Calculated properties

Q: What does r2SCAN+rVV10 give for Bi2 Ga1 Zr5 (space group Cmcm, No. 63)?
A: The net magnetization is 0.00 μ_B/atom.